r2SCAN+rVV10 predicts that GeBi2SeTe3 (R3m, rhombohedral) (+3.6% biaxial strain in the (11-20) plane, other dimensions held) (remark: without LO-TO splitting) has a highest optical phonon frequency at Γ of 176 cm-1. TPSS predicts that ordered Sn0.5Ge0.25Si0.25 (R3m, rhombohedral) (remark: doubtful: it includes the strain energy of another functional's geometry) has a formation energy per atom of 0.10 eV/atom. DFT (PBEsol) gives MgCd2Se3 (Cmc21) (+2% biaxial strain in the (001) plane) a calculated band gap Eg of 1.10 eV. MGGAC predicts that BiTlAlAsTe4 (P2/m, monoclinic) has a calculated band gap Eg of 0.00 eV. DFT (r2SCAN) gives Zn3Ti2Hf (P-3m1, trigonal) an a of 4.491 angstrom, a c of 5.517 angstrom, a theoretical density of 8.104 g/cm3 and a nearest-neighbor distance averaged over all atoms of 2.715 angstrom. SevenNet-0+D3(BJ) (machine-learned potential) gives SnMgO3 (P21/m, monoclinic) a formation energy per atom of -2.01 eV/atom. DFT (PBEsol) predicts that TiAg4Te3S (Cm, monoclinic) (remark: without LO-TO splitting) has a highest optical phonon frequency at Γ of 366 cm-1. hybrid DFT (HSE06) gives ScLuSe2 (P4/mmm, tetragonal) a volume of 21.3 Å3/atom. AM05 predicts that Ba2Zn2Sb2O (P63/mmc) has a calculated band gap Eg of 0.69 eV. PBEsol+D3 predicts that GaB4As3PSb (P1, triclinic) (-2.4% uniaxial strain along [100], other dimensions held) has a calculated band gap Eg of 0.85 eV. optB86b-vdW predicts that Rb4PI (R-3m, rhombohedral) has an electronic density of states near the Fermi level (within about 0.2 eV) of 0.555 states/eV per atom. DFT (r2SCAN) gives AuRb2H5 (I4mm, tetragonal) (remark: without LO-TO splitting) a highest optical phonon frequency at Γ of 2077 cm-1. HISS gives TiSc4O4 (I4/m, tetragonal) (on the lattice of Sc4TiN4) a calculated band gap Eg of 0.00 eV. PET-MAD-S 1.6 (machine-learned potential) gives ordered Sn0.125Si0.875 (P-4m2, tetragonal) (+2.4% biaxial strain in the (001) plane) an E_strained − E_unstrained of 10.04 meV/atom and an average in-plane normal stress (+ tensile, − compressive) of 3.013 GPa. r2SCAN+D3(BJ) gives Pt2ZrS2Se4 (P3m1, trigonal) (+4.5% shear strain between [11-20] and [1-100]) a lowest optical phonon frequency at Γ (imaginary shown as negative) of 22.74 cm-1. WC predicts that GaScSe2Te (Imm2, orthorhombic) has an electronic density of states near the Fermi level (within about 0.4 eV) of 0.315 states/eV per atom and a ΔH_mix relative to Sc2Se2Te (Immm) and Ga2Se2Te (Immm) of 72.83 meV/atom. DFT (r2SCAN) gives SnRu6Zr3Ge2 (Immm, orthorhombic) a theoretical density of 10.08 g/cm3, a nearest-neighbor distance averaged over all atoms of 2.699 angstrom, an a of 4.462 angstrom, a cell parameter along the b axis of 6.315 angstrom, a c of 13.38 angstrom and an average distance between Sn and its 8 nearest neighbours of 2.766 angstrom. DFT-LDA gives SnIn2Ca3 (Cmmm, orthorhombic) a calculated band gap Eg of 0.00 eV. PBEsol+SOC gives TaHfO4 (I41md, tetragonal) an electronic density of states near the Fermi level (within about 0.4 eV) of 0.457 states/eV per atom. optB88-vdW predicts that WGe2 (I4/mmm, tetragonal) (+0.5% uniaxial strain along [110]) (remark: without LO-TO splitting) has a highest optical phonon frequency at Γ of 250 cm-1. DFT (PBEsol) predicts that ordered Sc0.5In0.5N (R-3m, rhombohedral) (at 2 GPa) has a lowest optical phonon frequency at Γ (imaginary shown as negative) of 137.5 cm-1, a mean κ_lat (T = 300 K) of 13.16 W m⁻¹ K⁻¹, a κph(300 K) perpendicular to the c axis of 13.75 W m⁻¹ K⁻¹, a c-axis component of the lattice thermal conductivity tensor at room temperature of 11.97 W m⁻¹ K⁻¹ and an isotopically pure lattice thermal conductivity κ_pure at room temperature, averaged over x, y and z of 13.17 W m⁻¹ K⁻¹. PBEsol+D3(BJ) predicts that HgCu2SiSe4 (I-42m, tetragonal) (remark: without LO-TO splitting) has a highest optical phonon frequency at Γ of 418 cm-1. r2SCAN+D3(BJ) gives AlPSiS (P3m1, trigonal) a theoretical density of 2.321 g/cm3, a nearest-neighbor distance averaged over all atoms of 2.280 angstrom, an a of 3.544 angstrom, a c of 7.769 angstrom and an average P-site bond length (3 nearest neighbors) of 2.274 angstrom. DFT (PBEsol) predicts that ordered Ta0.5Nb0.5V5 (C2/m, monoclinic) has a volume of 13.8 Å3/atom.